DFT results

We ran LDA on Pb3Sn2Se3S2 (space group Cm) (remark: doubtful: it includes the strain energy of another functional's geometry) and found that its energy of mixing from Pb3Sn2S5 and Pb3Sn2Se5 in the C2/m structure is 10.03 meV/atom.
We ran PBEsol on Pb3Sn2Se2S3 (space group C2/m) and found that its energy of mixing from Pb3Sn2S5 and Pb3Sn2Se5 in the C2/m structure is 6.218 meV/atom.
We ran r2SCAN on Pb3Sn2Se4S (space group Cm, no. 8) and found that its energy of mixing from Pb3Sn2S5 and Pb3Sn2Se5 in the C2/m structure is 2.232 meV/atom.